DFT results

r²SCAN+rVV10 with HSE06 band edges run on TaMoN(001) [P4/nmm] deposited on zinc telluride (100) [F-43m] (remark: this method failed a lab check: a barrier's change between two metals on one substrate) finished: Φ_Bn = 0.486 eV, Φ_Bp = 1.55 eV
r²SCAN+rVV10 with HSE06 band edges run on molybdenum phosphide (10-10) [P-6m2] deposited on silver oxide (100) [Pn-3m], fit 3 (remark: this method failed a lab check: a barrier's change between two metals on one substrate) finished: Φ_Bn = 0.166 eV, Φ_Bp = 0.864 eV